Computed values

When La3TaS7 in Cmcm (+3% isotropic strain within the (001) plane) is calculated with M06-2X, the calculated band gap is 4.4 eV.